DFT results

formula & symmetry & case & theory & calculated band-gap energy [eV] \\
\hline
tetragonal LuTaO$_4$ & I4$_1$/amd, tetragonal & - & DD-PBE0 & 6.67 \\
monoclinic ordered Ba$_{0.5}$Ca$_{0.5}$Cu$_4$As$_2$ & C2/m, monoclinic & - & DFT (PBEsol) & 0.00 \\
orthorhombic In$_2$Al$_2$NAs$_3$ & Cmmm, orthorhombic & - & HSE06 hybrid DFT & 0.00 \\
SnSiP2 & I-42d & on the lattice of ZnSiP2 & optB88-vdW & 0.00 \\